DFT results

HSE06 hybrid DFT gives Rb3TlCl4 in I4/mmm (+1.5% (100) biaxial strain) a computed minimum direct band gap of 4.830 eV.

r2SCAN meta-GGA predicts that SrMn2Sn2 in I4/mmm has a formation energy per atom of -0.4 eV atom⁻¹.

DFT (PBEsol) gives LaAu2Ge2 in I4/mmm (remark: without LO-TO splitting) a maximum zone-center phonon frequency (no LO-TO splitting) of 251 cm^-1.

HSE06+D3(BJ) predicts that BiPO2F6 in P-1 (at the lattice parameters of SbPO2F6) has a frequency of the lowest Γ-point optical mode (negative values denote imaginary frequencies) of 29.57 cm^-1.